Computed values

DFT-HSE06 run on VCrPd14 (P4/mmm), neutral Pd vacancy (site 5 of 5), 32-atom cell (remark: doubtful) finished: net spin moment of the cell = 6.869 μB
DFT-PBEsol run on Ca2Pd4InSn intermetallic (P-3m1) finished: bulk modulus = 79 GPa